When a pair made of a substitutional aluminum dopant and a chromium interstitial defect (Al(Si)–Cr(i)) in silicon-I (charge +1, spin 2, about Cs symmetry, nucleus: Si with 4 Si at 2.33 to 2.42 Å and 1 Cr at 2.53 Å, 2.53 Å from the atom with the most spin, mean of 2 alike) is calculated with DD-PBE0 on HSE06 geometries, the net spin on the atom (in its Voronoi cell) is 0.068 electrons.